Compound & Symmetry & Case & Theory & Vacuum work function [eV] \\
\hline
Ti$_{3}$N & P6$_{3}$22 & (11$\bar{2}$1) surface, terminated by N over 2 Ti & r²SCAN & 3.93 \\